Computed values

HSE06 on r²SCAN geometries run on additional strontium atom in the amorphous SiO2 matrix, mean over the most stable site of each cell (remark: not checked against measurements; a learned potential made the glass) finished: (2+/0) level relative to the valence band maximum = 4.97 eV
HSE06 on r²SCAN+rVV10 geometries run on wurtzite AlN co-doped with Zn (16.7% of cation sites) and Hf (16.7% of cation sites), film orientation (0001), -2% biaxial strain, Al32Zn8Hf8N48 simulation cell, one quasi-random structure (remark: this method missed its lab check) finished: calculated energy band gap (counting any defect levels) = 3.01 eV
transition-state theory on optB88-vdW//r²SCAN+rVV10 (no better than guessing on published processes) run on wurtzite CoO(0001) with 5.7 bridging OH per nm² (a model of cobalt's native oxide) versus amorphous SiO2 with 4.1 OH per nm², initial uptake of tricarbonyl(trimethylenemethane)ruthenium with no inhibitor, 10 Pa precursor partial pressure (remark: r2SCAN+rVV10 missed its lab check on sticking probabilities; first steps on ideal surfaces, not a film's selectivity; one patch of a glass that a learned potential made; the limits are for a further step that takes 1 s or no time; the reference surface relaxed to a lower form; the slab has a lower form; this approach missed its lab check on selectivity; this method nearly closes the oxide's gap; uptake on oxidised Co is rough) finished: lower bound of log10 of the oxidized-Co-to-SiO2 uptake-rate ratio at 150 °C = -6.3, lower bound of log10 of the oxidized-Co-to-SiO2 uptake-rate ratio at 250 °C = -4.4, lower bound of log10 of the oxidized-Co-to-SiO2 uptake-rate ratio at 350 °C = -3.0, upper end of the estimated range of log10 of the oxidized Co to SiO2 uptake rate ratio at 150 °C = -2.9, upper end of the estimated range of log10 of the oxidized Co to SiO2 uptake rate ratio at 250 °C = -0.1, upper end of the estimated range of log10 of the oxidized Co to SiO2 uptake rate ratio at 350 °C = 2.2
LAK + Landauer transport run on Σ35 (513)[11-2] symmetric tilt grain boundary in bcc Mo (remark: the same calculation in r2SCAN missed its lab check) finished: areal resistance = 0.916 fΩ m², mean reflection coefficient for electrons = 51.4 %, ballistic Landauer conductance per unit area = 0.5609 ×10¹⁵ S/m²
ωB97M-V/C-PCM//B3LYP-D4 run on the aqueous cleavage of the Zn-O bond of Zn(OH)(H2O)2-OGa(OH)2(H2O) (a cluster model of an oxide of In, Ga, Zn or Sn, such as IGZO or ITO) by F⁻, 3 further explicit waters, etchant at 1 mol/L, a path on which the metal first binds the new group (remark: this method missed its lab check; includes the metal's uptake of water; the metal may hold too few waters; forms with a further bridge, which can be much lower, were left out) finished: ΔGRC relative to isolated reactants (T = 25 °C) = -2.5 kJ mol⁻¹, relative Gibbs energy of TS1 (Zn-F formation, 25 °C, separated reactants taken as zero) = 15.1 kJ mol⁻¹, ΔG(INT) relative to isolated reactants (bond unbroken, new metal-bound group other than H₂O, T = 25 °C) = -16.5 kJ mol⁻¹, G(TS2) − G(separated reactants) for the Zn–O bond-breaking step at 25 °C = 10.2 kJ mol⁻¹, G_rel of the product complex (25 °C, reference: infinitely separated reactants) = -2.8 kJ mol⁻¹
RPBE//rev-vdW-DF2 run on scission of surface-bound O2 to 2 surface-bound O atoms on the Co/Si termination of CoSi2(110) (remark: not checked against measurements) finished: energy change of the surface reaction, each species adsorbed on its own = -4.27 eV
transition-state theory on r²SCAN+rVV10 run on clean Ru(0001), reaction RuO4 → RuO3* + O* at a full inhibitor layer of butanethiol (bound by BuSH → C4H9S* + ½ H2; 5.7 per nm²), in-plane cell area 1.57 nm², pressure of the gas 10 Pa (remark: not checked against measurements; each molecule is taken to wait as the bound ion; from a constrained structure, not a true saddle; the adsorbed precursor is ionized, so this holds only at about one per cell; the inhibitors move aside, over an unknown barrier; the rate leaves out the wait in a deeper state, so may be far too fast; the top may be a constrained point on the way into the layer; with estimated vibrations) finished: log10 of the prefactor of the reaction from the adsorbed state in s⁻¹ at 250 °C = 12.1, log10 of the rate constant from the adsorbed state in s⁻¹ at 250 °C = -1.8
HSE06 at r²SCAN's lattice run on InGaZnO4 (space group P2/m), Zn on Ga's site next to interstitial H, Ga and Zn ordered in rows, charge 0, Cs symmetry, local vibrational mode: the 3rd highest of 3, a bend or wag of H across its bond to O finished: harmonic vibrational wavenumber = 827 cm⁻¹